DFT results

* clean Au(100) surface after uptake of 8.9 H atoms/nm², reaction H(g) → H(surface), surface unit cell of 1.34 nm²: r²SCAN+rVV10 (remark: this method missed its lab check) average ΔE of reaction over the coverage range from zero to the present coverage -2.31 eV
* initially clean, unterminated 4H-SiC(11-20) after adsorbing 7.5 nm⁻² of O, reaction H2O(g) → O(surface) + H2(g), surface unit cell of 1.07 nm²: r²SCAN+rVV10 (remark: this method missed its lab check on metals; a rebuilt layer, which a real surface needn't reach) average ΔE of reaction over the coverage range from zero to the present coverage -1.94 eV
* Si(111)-(2×2) with adatoms and rest atoms and 3.9 HCl nm⁻² adsorbed on the initially clean surface, reaction HCl(g) → HCl(surface, split or whole), surface unit cell of 1.53 nm²: HSE06//r²SCAN+rVV10 (remark: r2SCAN+rVV10 missed its lab check on metals; a rebuilt layer, which a real surface needn't reach) average ΔE of reaction over the coverage range from zero to the present coverage -2.58 eV, incremental reaction energy, averaged from 2.0 per nm² up to this coverage -2.24 eV
* initially bare rutile SnO2(110), after adsorbing 3.1 HF per nm², reaction HF(g) → HF(surface, split or whole), 1.29 nm² cell: r²SCAN+rVV10 (remark: not checked against measurements; sensitive to the slab's thickness) average ΔE of reaction over the coverage range from zero to the present coverage -2.21 eV, incremental reaction energy, averaged from 2.3 per nm² up to this coverage -1.98 eV